Simulation summary

1. low-density amorphous InGaZnO₄ (4.75 g/cm³), O atom (bonded to 1 In and 2 Ga; 3.97 Å from the defect) at interstitial H (charge -1; as a hydroxyl; nearest metals Zn at 2.6 Å, In at 2.8 Å, In at 2.8 Å, Zn at 2.9 Å and Zn at 3.1 Å): r²SCAN (remark: not checked against measurements; a learned potential made the glass; it may ionize in a larger cell; metals trap two of the electrons, and in HSE06 such forms are almost never as stable as charge +1; without the cell's charged background, about 0.2 eV higher per unit of positive charge; with the core hole its sign may differ) initial-state O 1s binding-energy shift (relative to its element's mean in the defect-free film) 0.16 eV, initial-state O 1s binding-energy shift (relative to the same atom without the defect) -0.05 eV